PBEsol predicts that Mo at the Rh(111)/bcc Ta(110) coincidence interface (Γ = 1/0.75 atoms/nm², 6:5 interface supercell, twisted by 19.5°, Ta lattice strained -0.4% and -2.4%) (remark: the same calculation in r2SCAN missed its lab check; an idealized interface, with no sites tried inside the Ta; the conductor would break within itself first) has a Rice-Wang change in cleavage work per impurity atom (negative when embrittling), impurity left on the Rh side of the cleaved interface of -0.44 eV.
r2SCAN predicts that Ti_Ni substitutional defect at the coincidence-site interface of NiAl(110) and cubic (3C) SiC(111) with Si termination (1.16 nm² of interface per solute atom, surface cell ratio 10:14, relative rotation 10.9°, residual SiC strain 1.4% / -0.6%) (remark: this method missed its lab check; an idealized interface, with no sites tried inside the SiC; includes a transfer of charge that parted faces wouldn't have) has a Rice-Wang embrittlement energy per solute atom, signed negative for embrittlers and positive for cohesion enhancers, solute ending up on the SiC fracture surface of 1.28 eV and a solute-induced change in the work of separation per unit area, with the solute left on the SiC fracture surface of 0.18 J/m^2.
PBEsol predicts that N at the coincidence-site interface joining Rh(111) to TiN(001) (1.00 nm² of interface per solute atom, surface cell ratio 16:11, relative rotation 4.3°, residual TiN strain 2.4% / -0.8%) (remark: the same calculation in r2SCAN missed its lab check; an idealized interface, with no sites tried inside the TiN) has a Rice-Wang embrittlement energy per solute atom, signed negative for embrittlers and positive for cohesion enhancers, solute ending up on the TiN fracture surface of 0.43 eV.
RPBE+D4 predicts that H at the coincidence interface of Cu(111) with two sheets of 2H-MoS2 (one solute atom per 1.04 nm², matched at 19:12 surface cells, rotated by 6.6°, MoS2 strained by -0.2% and -0.2%) (remark: the same calculation in r2SCAN missed its lab check; an idealized interface, with no sites tried inside the MoS2; includes a transfer of charge that parted faces wouldn't have) has a Rice-Wang embrittlement energy per solute atom, signed negative for embrittlers and positive for cohesion enhancers, solute ending up on the MoS2 fracture surface of 1.13 eV.
RPBE predicts that Cr segregant at the Ta-terminated Cu(111)/WC-type TaN(0001) coincidence interface (0.66 nm² of interface per solute atom, surface cell ratio 4:3, relative rotation 30°, residual TaN strain -0.6% / -0.6%) (remark: the same calculation in r2SCAN missed its lab check; an idealized interface, with no sites tried inside the TaN; the conductor would break within itself first) has a Rice-Wang change in cleavage work per impurity atom (negative when embrittling), impurity left on the Cu side of the cleaved interface of 0.26 eV.
r2SCAN gives palladium at the Σ5 (001) twist grain boundary in body-centered cubic molybdenum (solute concentration at the boundary of 1 atom/0.99 nm²) (remark: only its sign was checked against measurements) a solute-induced change in the work of separation per solute atom in the Rice-Wang model, solute staying where cleavage leaves it (negative = embrittling) of -0.82 eV and a change in the Griffith work of interfacial separation due to the solute (solute left at the site where cleavage finds it) of -0.13 J/m^2.
RPBE gives sodium segregated at the Cu(111)∥Ru(0001) coincidence interface (Γ = 1/0.72 atoms/nm², 13:12 interface supercell, twisted by 16.1°, Ru lattice strained -2.7% and -2.7%) (remark: the same calculation in r2SCAN missed its lab check; an idealized interface, with no sites tried inside the Ru; the conductor would break within itself first) a Rice-Wang change in cleavage work per impurity atom (negative when embrittling), impurity left on the Ru side of the cleaved interface of -2.19 eV.
PBEsol predicts that Ag at the (20-21)[1-210] symmetric tilt grain boundary in hcp Ru (one solute atom per 0.72 nm²) (remark: only its sign in r2SCAN was checked against measurements) has a solute-induced change in the work of separation per solute atom in the Rice-Wang model, solute staying where cleavage leaves it (negative = embrittling) of -1.05 eV.